dhcp Au
functional: GGA-PBE
density of states within about 0.2 eV of the Fermi level: 0.300 states/eV per atom
mean Fermi velocity: 12.99 10⁵ m/s

intermetallic CoCuAl(100) surface (I4mm, tetragonal), film 7.2 angstroms in thickness
functional: r²SCAN
density of states within about 0.2 eV of the Fermi level: 0.864 states/eV per atom

face-centered cubic Ru
functional: LDA
density of states within about 0.2 eV of the Fermi level: 1.019 states/eV per atom
mean Fermi velocity: 7.193 10⁵ m/s

CsCl-type LiPb
functional: GGA-PBE
density of states within about 0.2 eV of the Fermi level: 0.358 states/eV per atom
mean Fermi velocity: 13.53 10⁵ m/s

HfTaC2 (R-3m)
functional: GGA-PBEsol
density of states within about 0.2 eV of the Fermi level: 0.279 states/eV per atom
mean Fermi velocity: 7.463 10⁵ m/s

NiSi2 (Fm-3m), (111) surface, 6.3 Å film
functional: GGA-PBEsol
density of states within about 0.2 eV of the Fermi level: 0.443 states/eV per atom

B33 ZrNi (Cmcm)
functional: GGA-PBEsol
density of states within about 0.2 eV of the Fermi level: 0.715 states/eV per atom
mean Fermi velocity: 3.142 10⁵ m/s

Ga3PAsSb (P3m1, trigonal)
functional: PBE+D3(BJ)
density of states within about 0.2 eV of the Fermi level: 0.025 states/eV per atom

gold oxide AuO2 (I4_1/amd, tetragonal), (001) facet, film 11.8 angstroms in thickness
functional: GGA-PBE
density of states within about 0.2 eV of the Fermi level: 0.887 states/eV per atom

tin germanide SnGe5 (P3m1, trigonal)
functional: GGA-PBEsol
density of states within about 0.2 eV of the Fermi level: 0.070 states/eV per atom

palladium sulfide Pd4S (P-42_1c, tetragonal), (100) facet, film 10.2 angstroms in thickness
functional: GGA-PBEsol
density of states within about 0.2 eV of the Fermi level: 0.845 states/eV per atom

ordered TaAs0.5P0.5, (11-20) slab, roughly 10 angstroms thick
functional: vdW-DF-cx
density of states within about 0.2 eV of the Fermi level: 0.537 states/eV per atom

LuGa3 (Pm-3m), (111) surface, 12.0 Å film
functional: r²SCAN
density of states within about 0.2 eV of the Fermi level: 0.325 states/eV per atom

intermetallic Mn3Sn(0001) surface (P6_3/mmc, hexagonal), film 4.3 angstroms in thickness
functional: r²SCAN
density of states within about 0.2 eV of the Fermi level: 0.787 states/eV per atom
spin polarisation near the Fermi level: -49.46 %
largest spin moment on one atom: 3.780 μB

BeGeAs2(11-20) surface (R3m, rhombohedral), film 5.7 angstroms in thickness
functional: RPBE
density of states within about 0.2 eV of the Fermi level: 0.240 states/eV per atom

copper zirconium phosphide Cu2ZrP2 (P-3m1, trigonal)
functional: MS2
density of states within about 0.2 eV of the Fermi level: 0.128 states/eV per atom